Calculated properties

Crystal	System	Method	Remark	Result
Na(110) on NbB(010)	-	r2SCAN+rVV10	-	work of separation 1.19 J/m2; work of adhesion (capped at twice the metal surface energy) 0.53 J/m2; Young–Dupré contact angle 0 °; metal–substrate distance 2.72 angstrom
MgGa2 in contact with O-terminated diamond(111)	-	DFT-r2SCAN	-	γ_int -4.82 J/m2
rhombohedral PdCoO2(01-12) deposited on SiC(110) [F-43m]	-	r2SCAN+rVV10	this method failed a lab check: work of separation	work of separation 2.65 J/m2
Mo(110) on YTaO4(010)	-	r2SCAN+rVV10	-	metal–substrate distance 1.93 angstrom
PtSn in contact with AlAs(001)	-	r2SCAN with HSE06 band edges	this method failed its lab check	Schottky barrier height for electrons 0.97 eV; Schottky barrier height for holes 1.02 eV
Au(001) on Sr-terminated SrZrO3(101)	-	r2SCAN+rVV10	-	metal–substrate distance 2.60 angstrom
hexagonal Zn(0001) contact on tetragonal Si3Ge(210) [diamond structure (310)]	-	r2SCAN+rVV10 with HSE06 band edges	this method failed a lab check: a barrier's change between two metals on one substrate	Schottky barrier height for electrons 0.53 eV; Schottky barrier height for holes 0.29 eV
Y(0001) on CaF2(111)	-	r2SCAN+rVV10 with HSE06 band edges	-	Schottky barrier height for electrons 1.83 eV
tetragonal SnO2(100) deposited on NaCl-type TmN(100)	-	r2SCAN+rVV10	-	work of separation 0.95 J/m2; shortest distance across the interface 2.37 angstrom; interface dipole 2.08 eV
largely disordered La3Ni on amorphous Al2O3 with 4.5 O/nm² between them	-	DFT-r2SCAN	a learned potential made the glass; this method failed its lab check	Φ_m,eff 3.086 eV
PtSTe/WS2 heterobilayer	-	r2SCAN+rVV10 with HSE06 band edges	this method failed a lab check: barrier for holes	valence band offset ΔE_v (positive if lower in the top layer) -0.805 eV
I4/mcm Mo2B(211) on F-43m CuI(110)	-	r2SCAN+rVV10 with HSE06 band edges	this method failed a lab check: a barrier's change between two metals on one substrate	Schottky barrier height for electrons 1.28 eV; Schottky barrier height for holes 1.27 eV
Pmmn Ag3Sn(100) on P213 CoSi(111)	-	r2SCAN+rVV10	-	work of separation 2.55 J/m2; shortest distance across the interface 2.48 angstrom; junction contact potential -0.65 eV
Si0.4Ti0.6O2 gate dielectric on AlGaAs2	-	r2SCAN with hybrid band edges	a learned potential made the glass; this method failed its lab check	electron barrier height 0.273 eV; hole barrier height 4.11 eV
IrO2(110)/monolayer MoSSe (Se side down) junction	-	r2SCAN+rVV10	-	work of adhesion W_adh for rigid separation 0.439 J/m2; interlayer spacing at the contact 2.442 angstrom; contact work function 6.060 eV; ΔE_vac on adding the sheet 0.088 eV
Ti(0001) on MoSi2(001)	-	r2SCAN+rVV10	-	metal–substrate distance 1.93 angstrom
film of crystalline Mo3AlN4 on HfSiO4, interfacial oxygen 4.5 nm⁻²	-	DFT-r2SCAN	a learned potential made the glass	vacuum work function of the separated metal slab 5.415 eV
orthorhombic Ca2SiO4(100) deposited on cubic RbH(110)	-	r2SCAN+rVV10	-	work of separation 0.86 J/m2; shortest distance across the interface 2.17 angstrom; interface dipole 0.00 eV
HfSe2 on HfSSe	-	r2SCAN+rVV10 with HSE06 band edges	-	conduction band offset ΔE_c (positive if lower in the bottom layer) 0.047 eV
InP/In0.875Al0.125As0.5P0.5 heterostructure grown on InP(001)	-	HSE06 + spin-orbit coupling	-	conduction band offset ΔE_c (positive if lower in the first layer) -0.061 eV; valence band offset ΔE_v (positive if lower in the second layer) -0.223 eV; computed E_g(first layer) 1.384 eV; computed E_g(second layer) 1.101 eV
orthorhombic PtSi(101) contact on β-BiF3(101)	-	r2SCAN+rVV10 with HSE06 band edges	this method failed a lab check: a barrier's change between two metals on one substrate	Schottky barrier height for holes 3.86 eV
tetragonal NbRu(110) deposited on monoclinic Y2SiO5(20-1)	-	r2SCAN+rVV10	-	shortest distance across the interface 1.99 angstrom; interface dipole 1.75 eV
C15 PrPt2(110) deposited on cubic SiGe(110)	-	r2SCAN+rVV10	this method failed a lab check: work of separation	work of separation 2.87 J/m2
Im-3m Ta(110) on Fd-3m Co3O4(110)	-	r2SCAN+rVV10 with HSE06 band edges	this method failed a lab check: a barrier's change between two metals on one substrate	Schottky barrier height for electrons 1.45 eV; Schottky barrier height for holes 1.76 eV
Cr3Si in contact with Si(110), with interfacial N	-	r2SCAN with HSE06 band edges	this method failed its lab check	Schottky barrier height for electrons 0.52 eV; Schottky barrier height for holes 0.60 eV
rhombohedral RbNdS2(10-14) deposited on cubic GaSb(110)	-	r2SCAN+rVV10	-	work of separation 0.43 J/m2; shortest distance across the interface 2.37 angstrom; interface dipole -1.10 eV
hexagonal Nb4AlC3(0001) deposited on cubic MnSe(100)	-	r2SCAN+rVV10	this method failed a lab check: work of separation	work of separation 2.23 J/m2
rutile-type IrO2(100) deposited on cubic NbRuSb(110)	-	r2SCAN+rVV10	-	shortest distance across the interface 1.98 angstrom; interface dipole 1.63 eV
cubic ZrO2(110) deposited on sillenite-type Bi12SiO20(110)	-	r2SCAN+rVV10	-	work of separation 1.58 J/m2; shortest distance across the interface 2.08 angstrom; interface dipole -0.54 eV
Pm-3m TmAu(110) on Cmcm InBr(010)	-	r2SCAN+rVV10	this method failed a lab check: work of separation	work of separation 1.28 J/m2
interstitial Li at the Si/Si0.75Ge0.25(001) interface	1.66×10¹⁴ atoms/cm²	DFT-r2SCAN	the alloy is an ordered stand-in	segregation energy from bulk Si0.75Ge0.25 0.00 eV; E(impurity at interface) − E(impurity in bulk Si) -0.05 eV; energy of transfer from bulk Si0.75Ge0.25 to bulk silicon 0.06 eV
orthorhombic Ir2Si(100) deposited on orthorhombic ScGe2(010)	-	r2SCAN+rVV10	-	work of separation 4.63 J/m2; shortest distance across the interface 2.49 angstrom; junction contact potential 2.10 eV